C₄H₅BrN₂O in No. 2, at 3 GPa by HSE06+D3(BJ) → mean electron effective mass 2.29 electron masses
C₆F₈O₄ in No. 2, at 3 GPa by r2SCAN+D4 → volume 10.1 Å³ per atom